First-principles data

* FeMn5Pt4 in Amm2: PBEsol (remark: doubtful) E_form -0.06 eV atom⁻¹
* Al2Ta3C in P4132: r2SCAN+SOC E_form -0.55 eV atom⁻¹
* Pb2STe in R3m: MS0 (remark: doubtful: it includes the strain energy of another functional's geometry) E_form -0.35 eV atom⁻¹
* Ru4Pt2CoNiAl8 in I4/mmm: HSE06 (remark: doubtful: it includes the strain energy of another functional's geometry) E_form -1.00 eV atom⁻¹
* Sn2Ca2TeSeO12 in C2: MS2 (remark: doubtful: it includes the strain energy of another functional's geometry) E_form -1.86 eV atom⁻¹
* Sn3S5Se in P31m, 2D slab, 1L: r2SCAN+D3(BJ) E_form -0.50 eV atom⁻¹
* Ti2Co2Pd in P4/mbm: BEEF-vdW (remark: doubtful: it includes the strain energy of another functional's geometry) E_form -0.37 eV atom⁻¹
* Al2InTi3 in P4/mmm: r2SCAN+SOC E_form -0.39 eV atom⁻¹
* VMnKF6 in P312: r²SCAN E_form -3.10 eV atom⁻¹
* TaTe3 in P21/m, sheet, 1 layer: PET-MAD-S 1.6+D3(BJ) (machine-learned potential) E_form -0.27 eV atom⁻¹
* YTeO in Cmce: r2SCAN+rVV10 (remark: doubtful: it includes the strain energy of another functional's geometry) E_form -2.54 eV atom⁻¹
* PbSn5O8 in P-1: r2SCAN+rVV10 E_form -1.48 eV atom⁻¹
* Ni2Ti2GeSi in Pmc21: BEEF-vdW (remark: doubtful: it includes the strain energy of another functional's geometry) E_form -0.72 eV atom⁻¹
* InCu2Au3 in Cmmm: PBEsol E_form -0.08 eV atom⁻¹
* Ag4Au3Mg2 in C2/m: HSE06 (remark: doubtful: it includes the strain energy of another functional's geometry) E_form -0.27 eV atom⁻¹
* Al5Co2Ti4 in P2/m: PBEsol E_form -0.44 eV atom⁻¹
* Sn2NiCu5 in Pmm2: MACE-MPA-0 (machine-learned potential) E_form -0.03 eV atom⁻¹
* La5As2P2Sb in C2/m: PBEsol E_form -1.47 eV atom⁻¹
* GeSc2Te4 in I-4: MS1 E_form -0.68 eV atom⁻¹
* lanthanum lutetium oxide (LaLuO3) in P63/mmc: HSE06 E_form -3.64 eV atom⁻¹
* ZnAg2AsS4 in I-4: BEEF-vdW (remark: doubtful: it includes the strain energy of another functional's geometry) E_form -0.23 eV atom⁻¹
* TiNb7Al4C4 in P3m1: PET-OMat-S (machine-learned potential) E_form -0.56 eV atom⁻¹
* BiPd4Pt in C2/m: r2SCAN+SOC (remark: doubtful: it includes the strain energy of another functional's geometry) E_form -0.12 eV atom⁻¹
* Ga10CuFe3Ba2 in Cm: r²SCAN (remark: doubtful: it includes the strain energy of another functional's geometry) E_form -0.19 eV atom⁻¹